Simulation summary

Within PET-OMAD-S (machine-learned potential), Tl2YBiS4 (space group Imma) is found to have a formation enthalpy of -0.87 eV atom⁻¹.